We ran RPBE//rev-vdW-DF2 on the reaction Co(Me-amd)2* + H* → Co(Me-amd)* + HMe-amd* on Co/Si-terminated CoSi(100) precovered with 10.2 H per nm² (1.56 nm² cell, HMe-amd: N,N'-dimethylacetamidine, Me-amd: N,N'-dimethylacetamidinate) (remark: the clean surface was searched harder than the layer; DFT didn't follow the whole path; the clean surface's cell may differ in width; it binds differently on the clean surface) and found that its energy of the transition state less that on the clean surface, both relative to the gas is 2.26 eV. When In substituting for Hf next to Ta substituting for Hf (In_Hf–Ta_Hf) in monoclinic hafnium oxide (in its lowest form at each charge) is calculated with DD-r²SCAN (remark: the supercell may bias an open shell's anisotropy; not checked against measurements), the slope of the formation energy with tensile biaxial strain in the (001) plane (charge +1, Fermi level at the valence band top) is 44 meV/% and the slope of the formation energy with tensile strain under uniaxial stress along [100] (charge +1, Fermi level at the valence band top) is 23 meV/%. When Ga_Si at an a-type edge threading dislocation in hexagonal SiC (silicon carbide) [P6₃mc, no. 186] (4H polytype, Burgers vector 1/3⟨11-20⟩, line along [0001], glide plane (1-100), lowest core structure found, one defect per 10.1 Å of line) is calculated with HSE06 on r²SCAN geometries (remark: not checked against measurements), the most stable charge state (at the core, Fermi level at mid-gap) is -1 e, the most stable charge state (in the bulk, Fermi level at mid-gap) is -1 e, the transition level above the bulk valence band (0/-1, at the core) is 1.37 eV and the transition level above the bulk valence band (0/-1, in the bulk) is 0.17 eV. When *N₂H₄ → *NH₂NH + *H on Mo(321) predosed with bromine to 6.3 atoms nm⁻² (1.11 nm² cell) is calculated with harmonic transition-state theory on RPBE//rev-vdW-DF2 (remark: the barrier may be too high, as the path starts above the reactants' lowest state), the log10 of the forward rate constant in s⁻¹ (200 °C) is 6.8, the log10 of the forward rate constant in s⁻¹ (300 °C) is 7.8, the log10 of the forward rate constant in s⁻¹ (400 °C) is 8.6 and the log10 of the backward rate constant in s⁻¹ (300 °C, per site at unit coverages) is 0.8. We ran transition-state theory on rev-vdW-DF2//r²SCAN+rVV10 on the etch step (*Ge)SiHCl2 → *GeH + SiCl2(g) (SiCl2 leaving) on Ge(111), with one H on each top Ge atom (1.25 nm² cell) (remark: r2SCAN+rVV10 missed its lab check on barriers) and found that its log10 of the rate constant of crossing the barrier in s⁻¹ (25 °C) is -18.5, its log10 of the rate constant of crossing the barrier in s⁻¹ (250 °C) is -4.9 and its log10 of the rate constant of crossing the barrier in s⁻¹ (600 °C) is 2.3. When Mg substituting for Hf next to Ta substituting for Hf (Mg_Hf–Ta_Hf) in ordered Hf₀.₅Zr₀.₅O₂ [Pc, no. 7] (polar orthorhombic phase, Hf and Zr in alternate (001) planes, charge 0, spin 1/2, about C1 symmetry, nucleus: Ta with 7 O at 1.87 to 2.26 Å, part of the defect, 3.76 Å from the atom with the most spin) is calculated with hybrid DFT (HSE06) (remark: transition-metal guests' couplings missed their lab check; the PAW potential made test molecules' isotropic parts too large; the isotropic part lacks core polarization; in a test radical the isotropic part was over 25% off the all-electron value), the isotropic ¹⁸¹Ta hyperfine coupling a is -2.76 MHz. When cubic RuSi (ruthenium monosilicide) [Pm-3m, no. 221] (in biaxial tension in (111), equal strains in the plane, free along its normal) is calculated with DFT (r2SCAN) (remark: past the first instability in r2SCAN), the distance between the Ru-Si neighbours that the load stretches most (at 18% biaxial strain) is 2.912 Å, the distance between the Ru-Si neighbours that the load stretches most (at 20% biaxial strain) is 2.957 Å, the distance between the Ru-Si neighbours that the load stretches most (at 22% biaxial strain) is 3.003 Å, the distance between the Ru-Si neighbours that the load stretches most (at 24% biaxial strain) is 3.048 Å and the distance between the Ru-Si neighbours that the load stretches most (at 26% biaxial strain) is 3.094 Å. When Mn substituting for Ga next to an interstitial F atom (Mn_Ga–Fᵢ) in GaN (gallium nitride) (charge +1, spin 1, about Cs symmetry, nucleus: Mn with 1 F at 1.85 Å and 4 N at 1.87 to 1.91 Å, part of the defect and with the most spin) is calculated with r²SCAN on HSE06 geometries (remark: transition-metal guests' couplings missed their lab check; may be spin-contaminated; the orbital term is left out, and may be large), the isotropic ⁵⁵Mn hyperfine coupling a is -66.3 MHz and the axial ⁵⁵Mn hyperfine coupling b (A∥ = a + 2b) is 8.48 MHz. We ran DFT (r2SCAN) on one S atom captured by the Mo monovacancy in orthorhombic Mo₂C (dimolybdenum carbide) [Pbcn, no. 60] (S next to 4 Mo and 2 C, host C displaced off the lattice sites) and found that its vibrational energy ħω of S in the fixed host (lowest of three modes) is 30 meV, its vibrational energy ħω of S in the fixed host (middle of three modes) is 37 meV and its vibrational energy ħω of S in the fixed host (highest of three modes) is 38 meV. We ran binary-encounter-Bethe (BEB) theory on G0W0 levels//ωB97X-D3(BJ) on gaseous GeEtCl2 (name: dichloro(ethyl)germanium) (remark: not checked against measurements) and found that its electron-impact ionization rate coefficient (Maxwellian electrons, kT = 2 eV) is 4e-16 m³/s, its electron-impact ionization rate coefficient (Maxwellian electrons, kT = 3 eV) is 3.4e-15 m³/s, its electron-impact ionization rate coefficient (Maxwellian electrons, kT = 5 eV) is 2.3e-14 m³/s and its electron-impact ionization rate coefficient (Maxwellian electrons, kT = 10 eV) is 1.2e-13 m³/s. When Ta-site Sb in amorphous Ru₅₀Ta₅₀ (mean over sites) is calculated with RPBE on r²SCAN geometries (remark: not checked against measurements; a learned potential made the glass; only 2 sites gave a value; sites were chosen for an easy hop of the host's atom), the barrier to hop into a neighbouring Ta vacancy is 0.39 eV. We ran r²SCAN ΔSCF on r²SCAN+rVV10 geometries on a C atom (in C4H10AlO; bonded to 3 H and C; one of 2 alike) of the adsorbed product of the step O-H* + AlMe2(OiPr) → O-AlMe(OiPr)* + CH4 on hydroxylated h-La₂O₃(0001) with 10.0 OH nm⁻² (coverage 0.83 per nm²) (remark: not checked against measurements; one of several forms of this termination; the surface is metastable, as it has a lower form; the product may have lower forms) and found that its initial-state part of the C 1s shift (relative to C bonded to 3 H and C in gaseous AlMe2(OiPr)) is -0.41 eV.